Calculated properties

Task: estimate the DFT-HSE06 result for the (110) facet of Cu$_{4}$Pd$_{5}$W (space group P4/mmm) (7.9 Å thick).
Answer: work function Φ 4.79 eV

Q: What does SG4 give for a V$_{Cu}$[0] center in CuGe$_{2}$La$_{2}$Pd (space group P-6m2) (24-atom host supercell)?
A: The electronic density of states near the Fermi level (within about 0.4 eV) is 0.663 states/eV per atom.

Task: estimate the DFT (LDA) result for a neutral Cu vacancy in TiCuAl (space group I4mm) (27-atom cell, from the pure elements) (remark: doubtful: it includes the strain energy of another functional's geometry).
Answer: defect formation enthalpy ΔH$_{f}$ 1.32 eV

Q: What does r2SCAN+SOC give for Al$_{2}$LaPt$_{3}$ (space group P6/mmm)?
A: The electronic density of states near the Fermi level (within about 0.4 eV) is 0.353 states/eV per atom.

Q: What does DFT-r2SCAN give for a Ga$_{Si}$ center in BeSb$_{2}$Si (space group I-42d) (1-in-8 replacement)?
A: The cell parameter a is 5.811 Å, the c lattice constant is 11.72 Å, the average distance from the dopant site to its 4 nearest neighbors is 2.629 Å and the volume change per atom is 0.159 %.

Q: What does PET-OMat-S (machine-learned potential) give for the (10-10) facet of Al$_{3}$Nb$_{2}$Ni (space group P6$_{3}$/mmc) (4.4 Å thick)?
A: The surface energy is 1.91 J/m2.

Q: What does HSE03 give for LuNb$_{2}$ScSi$_{2}$ (space group P4mm)?
A: The computed energy gap is 0.00 eV.

Task: estimate the vdW-DF2 result for ordered Sn$_{0.5}$Si$_{0.5}$AsS (space group P1).
Answer: volume 28.7 Å^3/atom

Task: estimate the DFT-r2SCAN result for a Ge$_{Al}$ center in Al$_{2}$LaY (space group P4/mmm) (1-in-16 replacement).
Answer: electronic density of states near the Fermi level (within about 0.4 eV) 0.464 states/eV per atom

Q: What does DFT-HSE06 give for the (100) facet of NiSe$_{4}$Y$_{5}$ (space group I4/m) (8.9 Å thick)?
A: The computed energy gap is 0.00 eV.

Q: What does DFT-r2SCAN give for orthorhombic Dy-Ni-In compound DyNiIn2(001) surface (space group Cmcm, #63) (3.7 Å slab)?
A: The electronic density of states near the Fermi level (within about 0.2 eV) is 1.440 states/eV per atom, the spin polarisation near the Fermi level is -21.26 % and the maximum spin magnetic moment on a single atom is 4.469 μB.

Task: estimate the DFT (LDA) result for a Cr$_{In}$ center in InPd$_{3}$ (space group Pm-3m) (1-in-8 replacement) (remark: doubtful: it includes the strain energy of another functional's geometry).
Answer: substitutional energy 1.65 eV